First-principles data

We ran PET-OMat-S+D3(BJ) (machine-learned potential) on a (100)-oriented surface of BaF5IPb2 in P4/nmm (thickness t = 6.0 Å) and found that its surface energy is 0.56 J/m2.